{"formula": "unmodified ZrO2(-111) in the monoclinic phase", "case": "ordered monolayer of the thiol C11H24OS (R-SH → RS* + H*, R = 11-hydroxyundecyl, H* on a surface anion), molecular coverage 2.25 nm⁻², 1 per periodic cell", "xc": "rev-vdW-DF2", "remark": "this kind of calculation missed its lab check; such changes were mostly too negative", "change in work function on coating (the step in the vacuum level, with no band bending) [eV]": -1.26}